DFT results

r²SCAN+rVV10 predicts that C16H8Cl3Cu2N4S4Se4 (P-1, triclinic) has a Drude plasma frequency of 0.81 eV, a root-mean-square Fermi velocity of 1.73 ×10⁵ m/s, a figure of merit ρ0λ of 143 ×10⁻¹⁶ Ω m², a minimum plasma frequency of 0.27 eV, a largest principal plasma frequency of 1.34 eV and a product of resistivity and electron mean free path along the most favourable axis of 53.5 ×10⁻¹⁶ Ω m². r2SCAN predicts that Ni2PdTe2 (C2/c) has an electron occupation of the 3d subshell per nickel atom of 8.9, a band center ε_3d − EF of occupied Ni states of -1.60 eV, an electron occupation of the 4d subshell per palladium atom of 9.3, a band center ε_4d − EF of occupied Pd states of -3.38 eV, an electron occupation of the 5s subshell per tellurium atom of 1.8 and a band center ε_5s − EF of occupied Te states of -12.36 eV.